transition-state theory on rev-vdW-DF2//r2SCAN+rVV10 (no better than guessing on published processes) gives the initial uptake of bis(ethylcyclopentadienyl)ruthenium with no inhibitor on bare WC(0001), ending in W versus methylated amorphous SiO2 (a model of SiOCH), with 2.8 Si-CH3 and 1.4 OH per nm² (precursor at 10 Pa) (remark: this method missed its lab check on sticking probabilities; first steps on ideal surfaces, not a film's selectivity; one patch of a glass that a learned potential made; the slab may have a lower form; this approach missed its lab check on selectivity; uptake on SiOCH may be too high; uptake on WC(0001) may be too high) an orders of magnitude in uptake-rate ratio, WC(0001) over SiOCH, at 250 °C of 17.8 and an orders of magnitude in uptake-rate ratio, WC(0001) over SiOCH, at 350 °C of 15.0.